{"compound": "gaseous IrCp(CO)", "system": "name: carbonyl(cyclopentadienyl)iridium", "method": "ωB97X-D3(BJ)", "remark": "a ground state's spin is unsure", "Hirshfeld charge q(Ir) [e]": 0.03, "sum of Hirshfeld atomic charges over the C5H5 ligand [e]": 0.04, "sum of Hirshfeld atomic charges over the CO ligand [e]": -0.07, "Hirshfeld spin on Ir": 1.43, "Hirshfeld ρ_spin(Cp)": 0.38, "Hirshfeld spin density on the CO ligand": 0.19}
{"compound": "gaseous GeF2Br", "system": "name: bromodifluorogermyl radical", "method": "ωB97X-D3(BJ)", "distance from central Ge to ligand F [Å]": 1.730, "distance between Ge and Br [Å]": 2.289, "Br–Ge–F angle [degrees]": 109, "∠F–Ge–F [degrees]": 104}
{"compound": "clean Cu2O(111) surface", "system": "ordered monolayer of the carboxylic acid C3H6O2 (R-COOH → RCOO* + H*, R = ethyl, H* on a surface anion), molecular coverage 3.23 nm⁻², 1 per periodic cell", "method": "rev-vdW-DF2", "remark": "this kind of calculation missed its lab check; such changes were mostly too negative; a non-stoichiometric surface may be more stable; protons moved, so the layer isn't quite the equation's product; includes a rearrangement of the surface", "work function change upon coating (vacuum level shift, no band bending) [eV]": -1.49}
{"compound": "gas-phase reaction GeH2Br2 → GeH2Br + Br", "method": "ωB97M(2)//PBE0-D3(BJ)", "BDE_298 [kJ/mol]": 337.7}
{"compound": "underdense amorphous InGaZnO4 of density 5.53 g/cm³", "system": "O atom (bonded to 1 In, 1 Ga and 1 Zn; 3.97 Å from the defect) at interstitial H (charge -1; as a hydroxyl; nearest metals Ga at 2.3 Å, Zn at 2.6 Å, In at 2.8 Å, In at 2.8 Å and Zn at 2.9 Å)", "method": "LAK on r2SCAN geometries", "remark": "such values missed their lab check; a learned potential made the glass; it may ionize in a larger cell; metals trap two of the electrons, and in HSE06 such forms are almost never as stable as charge +1; includes a lasting rearrangement of the glass", "¹⁷O quadrupolar coupling constant C_Q [MHz]": 3.57}
{"compound": "gaseous SiF2", "system": "name: silicon difluoride", "method": "ωB97M-V//ωB97X-D3(BJ)", "Si 3p character of the excess-electron orbital in the relaxed anion [%]": 86, "F 2p character of the excess-electron orbital in the relaxed anion [%]": 8, "fraction of the relaxed anion's excess-electron orbital outside the occupied free-atom shells [%]": 6, "root-mean-square orbital radius r_rms of the excess electron (relaxed anion) [Å]": 2.3}
{"compound": "the gas-phase silylation TiCpCl3 + SiH4 → Ti(SiH3)CpCl2 + HCl", "method": "PBE0-D3(BJ)//ωB97X-D3(BJ)", "remark": "not checked against measurements", "ΔH‡ (298 K, singlet path, vs. separated reactants) [kJ/mol]": 167.9}
{"compound": "the product complex of the gas-phase protolysis Al(N(CH3)2)3 + CH3OH → Al(N(CH3)2)2(CH3O) + HN(CH3)2", "system": "singlet", "method": "PBE0-D3(BJ)//ωB97X-D3(BJ)", "remark": "not checked against measurements", "H_rel (298 K, separated reactants as zero) [kJ/mol]": -165.8}
{"compound": "3C-SiC", "system": "Ge substitutional on C, q = +2, S = 2/2, without phonon–carrier scattering, n_def = 1×10²⁰ cm⁻³", "method": "r2SCAN + T-matrix and Boltzmann transport", "remark": "this method missed its lab check on dopants that give free carriers; the defect's scattering is probably a little low; leaves out scattering by the defect's spin or reorientation; may not be converged in the phonon mesh; rough, as its electronic state depends on the k-points", "LTC at 300 K with the defect modelled solely by changes in interatomic force constants [W/mK]": 252}
{"compound": "gallium interstitial in amorphous Si2N2O", "system": "charge q = +3, E_F − E_VBM = E_g/2, mean of the per-cell minimum-energy sites", "method": "DD-PBE0 on r2SCAN geometries", "remark": "not checked against measurements; a learned potential made the glass; the guest binds to a flaw of the glass in some cells", "E_sol vs. isolated Ga atom [eV]": 1.76}
{"compound": "a-GaZnO (Ga:Zn = 1:5)", "system": "Zn atom (bonded to 3 O and 1 H; to 4 O without the defect; 1.79 Å from the defect) at an O vacancy holding one H (charge +1; as H on metal; the missing O was bonded to 1 Ga and 2 Zn; nearest metals Ga at 1.9 Å, Zn at 2.0 Å, Zn at 2.6 Å, Zn at 2.8 Å and Zn at 2.9 Å)", "method": "r²SCAN", "remark": "such values missed their lab check; a learned potential made the glass; includes a lasting rearrangement of the glass", "nuclear quadrupole coupling constant C_Q of ⁶⁷Zn [MHz]": 22.2, "quadrupole asymmetry parameter η": 0.56}
{"compound": "gaseous Ti(OH)", "system": "name: hydroxotitanium", "method": "ωB97M-V//ωB97X-D3(BJ)", "remark": "not checked against measurements", "VDE of the anion [eV]": 0.84}
{"compound": "GaN in the NaCl (B1) structure containing 16.7% magnesium and 16.7% titanium on the metal sites", "system": "zero external stress, random alloy modelled by one Ga32Mg8Ti8N48 SQS", "method": "HSE06 on r2SCAN+rVV10 geometries", "remark": "the same calculation in r2SCAN+rVV10 missed its lab check", "relative energy (wurtzite phase = 0) [meV per formula unit]": 497.6}
{"compound": "the aqueous oxidation of the Si-Ge bond of Si(GeH3)(OH)2-GeH3 (a cluster model of SiGe) by peracetic acid with HF", "system": "3 further explicit waters, etchant at 1 mol/L, its parts already together, multistep oxidation", "method": "ωB97M-V/C-PCM//B3LYP-D4", "remark": "this method missed its lab check", "G(reactant complex) − G(separated reactants) at 25 °C [kJ/mol]": 13.7, "free energy of TS1 (Si–O formation with H transfer) relative to the isolated reactants at 25 °C [kJ/mol]": 71.6, "free energy ΔG of the reaction intermediate referenced to infinitely separated reactants (adduct, 25 °C) [kJ/mol]": 58.4, "G_rel of TS2 (Ge–O formation, Si–Ge and O–O scission, 25 °C, zero at isolated reactants) [kJ/mol]": 83.4, "free energy of the product complex with respect to the isolated reactants at 25 °C [kJ/mol]": -471.5}
{"compound": "unsupported slab model of β-Ga2O3(010) built from 5 cation layers of the C2/m crystal", "system": "indexed with a = 12.2 Å, b = 3.0 Å, c = 5.8 Å, no adsorbates", "method": "r2SCAN on r2SCAN+rVV10 geometries", "remark": "not checked against measurements; it may have no barrier to the lower form; only metastable", "specific surface energy (mean of both faces) [J/m²]": 1.74, "energy relative to the bulk β (C2/m) phase [meV per cation]": 749.9, "unsigned vacuum potential jump ΔV_vac between opposite faces [eV]": 0.78}
{"compound": "gaseous TiH2", "method": "ωB97M-V//PBE0-D3(BJ)", "open-shell broken-symmetry singlet energy relative to the triplet [kJ/mol]": 35.0}